According to BEEF-vdW on rev-vdW-DF2 geometries, an ordered monolayer of the silanetriol C11H24O3Si (O-H* + R-Si(OH)3 → O-Si(OH)2R* + H2O, R = undec-10-enyl) on α-cristobalite SiO2(101) with 4.9 single silanols per nm² (2.45 molecules per nm², 1 per cell) (remark: not checked against measurements; the silanes aren't cross-linked) has a grafting energy per molecule from the vapour onto the ungrafted surface (favourable when negative) of -1.42 eV.

According to optB88-vdW on rev-vdW-DF2 geometries, an ordered monolayer of the alcohol C8H18O (R-OH → RO* + H*, R = octyl, H* on a surface anion) on pristine (-111) facet of monoclinic-phase HfO2 (1-molecule cell, 2.29 molecules/nm²) (remark: not checked against measurements) has a grafting energy per molecule from the vapour onto the ungrafted surface (favourable when negative) of -2.43 eV.